Simulation summary

C1 N2 Ta1 W2 (Amm2) by MACE-MPA-0 (machine-learned potential) -> formation energy -0.4 eV/atom
Sc2 Si3 Y2 (P6̄m2) by r²SCAN -> formation energy -0.5 eV/atom
Ga3 In1 Se2 Te2 (P3m1) by PBE+D3(BJ) -> formation energy -0.4 eV/atom
CdI2-type hafnium disulfide, ultrathin sheet, 1-layer-thick film by optB88-vdW (remark: doubtful: it includes the strain energy of another functional's geometry) -> formation energy -1.8 eV/atom
Ba3Sr3Pb2O2 (P-4m2) by PBEsol (remark: doubtful: it includes the strain energy of another functional's geometry) -> formation energy -1.5 eV/atom
Ir1 Mo2 O8 Ti1 (P2/m) by RPBE (remark: doubtful: it includes the strain energy of another functional's geometry) -> formation energy -1.7 eV/atom
Ba4HfSnPb2O12 (I4/mmm) by MACE-MPA-0+D3(BJ) (machine-learned potential) -> formation energy -2.5 eV/atom
O6 Si1 Sn1 Ti1 (P1) by PBEsol (remark: doubtful: it includes the strain energy of another functional's geometry) -> formation energy -2.4 eV/atom
W2Ti2C3Si (P-3m1) by PBE (remark: doubtful: it includes the strain energy of another functional's geometry) -> formation energy -0.5 eV/atom
Al7InGa2As4Sb6 (Pm) by PET-MAD-S 1.6 (machine-learned potential) -> formation energy -0.3 eV/atom
Ba1 K1 Na4 (P6̄m2) by MACE-MPA-0 (machine-learned potential) -> formation energy 0.0 eV/atom
Pb1 Sb2 Te4 (R3̄m) by r²SCAN (remark: doubtful: it includes the strain energy of another functional's geometry) -> formation energy -0.2 eV/atom
ordered GeSe₀.₇₅S₀.₂₅, ultrathin sheet by PET-OMAD-S (machine-learned potential) -> formation energy -0.2 eV/atom
Bi2 Ni3 Sn2 (C2/m) by r²SCAN (remark: doubtful: it includes the strain energy of another functional's geometry) -> formation energy 0.0 eV/atom
Cd1 Cl8 Li2 Na4 (I4/mmm) by SevenNet-0+D3(BJ) (machine-learned potential) -> formation energy -1.8 eV/atom
Ge2 Ni1 Pt1 (Pmc2₁) by MACE-MPA-0 (machine-learned potential) -> formation energy -0.4 eV/atom